Crystal & Space group & Method & Remark & Polycrystalline longitudinal sound velocity [km s⁻¹] & v_t (polycrystal) [km s⁻¹] & Elastic-constant Debye temperature T_D [K] & expt. \\
\hline
MgCd2ZnTe2Se2 & P1 & PBEsol & - & 3.638 & 1.772 & 192.9 & - \\
InSb-I & - & PBE+D4 & doubtful & 3.373 & 1.715 & 175.0 & longitudinal speed of sound = 3.59 km/s (293 K), transverse speed of sound = 1.91 km/s (293 K), Debye temperature = 200 K (calorimetric, limit at 0 K) \\
rock salt LiCl & - & PBE & - & 5.470 & 3.193 & 410.1 & longitudinal speed of sound = 5.273 km/s (rock salt, 295 K, Hill average of measured single-crystal constants, ultrasonic pulse), transverse speed of sound = 3.058 km/s (NaCl structure, polycrystal, derived from elastic constants and density, VRH average), Debye temperature = 422 K (calorimetric, low-temperature limit) \\
Al3GaSbAs3 & R3m & GFN1-xTB (tight binding) & - & 4.457 & 2.358 & 275.2 & - \\